DFT results

1. amorphous form of InGaZnO4, O atom (bonded to 1 In, 1 Ga and 1 Zn; 2.60 Å from the defect) at interstitial H (charge -1; as H on metal; nearest metals Zn at 1.7 Å, Ga at 1.7 Å, Ga at 3.1 Å, In at 3.4 Å and In at 3.4 Å): r²SCAN (remark: such values missed their lab check; a learned potential made the glass; usually not the lowest form at this charge; includes a lasting rearrangement of the glass) quadrupole coupling C_Q of ¹⁷O 4.82 MHz, field-gradient asymmetry η 0.49